DFT results

Q: What does HSE06 ΔSCF on r2SCAN geometries give for the Be-Sn pair (Be_C–Sn_C) in C (carbon) [Fd-3m, cubic] (charge 0, atom: Be with 6 C at 1.66 to 1.89 Å and 1 Sn at 2.06 Å, part of the defect) (remark: such values missed their lab check, which had only other elements; one k-point can split like atoms by about 0.3 eV)?
A: The Be 1s core-level binding energy shift relative to substitutional Be on the C site in charge state -2 is 7.24 eV.